Computed values

Formula; Symmetry; Case; Functional; Remark; Result
rutile GeO2; -; Ge-site B, in the growth that favours it most, with chemical potentials relative to the elements of -4.7 eV for B and -3.25 eV for Ge; r2SCAN with HSE06 band edges + a polaron self-interaction correction; not checked against measurements; E_f(q = 0, E_F = E_VBM) 3.85 eV
ordered Ge0.25Si0.75; P-4m2, No. 115; interstitial Co atom, an ordered alloy, in the growth that favours it most, with chemical potentials relative to the elements of -1.23 eV for Co; r2SCAN with HSE06 band edges; "a lower state may be missing; the defect may not keep this charge in a larger cell; not checked against measurements"; E_f(q = -2, E_F = E_VBM) 5.53 eV